DFT results

Q: What does DFT-PBE give for a sheet of ReSeS (on the lattice of TaSeS) (remark: doubtful)?
A: The work function is 3.8 eV.

Q: What does DFT-r2SCAN give for CsVSi<sub>2</sub>O<sub>6</sub> (Pmn2<sub>1</sub>)?
A: The calculated gap between filled and empty bands at the mesh's k-points, which can be wider than the band gap (0 if under 0.1 eV) is 0.95 eV.

Q: What does DFT-PBE give for LaYAl2O6 (P4/mmm)?
A: The electron effective mass is 0.53 m_e.

Task: estimate the HSE06@PBE result for ordered W<sub>0.75</sub>Mo<sub>0.25</sub>O<sub>3</sub> (Amm2) (uniaxial strain ∥ [100]: -2%).
Answer: calculated smallest direct gap 1.990 eV

Task: estimate the PET-OMAD-S (machine-learned potential) result for orthorhombic zinc germanium nitride ([001], [010] shear strain component = +3%).
Answer: energy relative to the unstrained cell 2.629 meV/atom and shear stress 2.479 GPa

Task: estimate the DFT-PBE result for Mg<sub>3</sub>CO (Cmme) (at p = 16 GPa).
Answer: longest distance from O to its first shell of neighbours 2.202 Å and change in volume -14.55 %

Task: estimate the DFT-r2SCAN result for LiInAuSn (F-43m).
Answer: density 8.885 g/cm³, mean distance to the nearest neighbour 2.983 Å, lattice constant a 6.890 Å and mean distance from the In site to its 8 nearest neighbours 2.983 Å

Task: estimate the SevenNet-l3i5+D3(BJ) (machine-learned potential) result for hexagonal cadmium(II) sulfide (-1% (10-10) biaxial strain).
Answer: energy relative to the unstrained cell 1.013 meV/atom and mean in-plane stress, positive in tension -0.642 GPa

Q: What does DFT-PBE give for FeCo<sub>2</sub>Pd (P4mm)?
A: The lattice constant a is 2.636 Å, the lattice constant c is 7.120 Å, the density is 9.401 g/cm³ and the mean distance to the nearest neighbour is 2.503 Å.

Q: What does DFT-PBE give for a two-dimensional crystal of ordered W<sub>0.5</sub>Mo<sub>0.5</sub>O<sub>3</sub> (+2.4% uniaxial strain along the shortest lattice vector)?
A: The transverse strain in the plane is -0.525 %.

Task: estimate the DFT-PBEsol result for Mg6As3P (R-3m).
Answer: formation energy -0.4 eV/atom

Q: What does DFT-PBEsol give for Zn<sub>3</sub>GaAlO<sub>6</sub> (R3m) (uniaxial [0001] strain of +3%, laterally clamped)?
A: The electron effective mass is 0.21 m_e.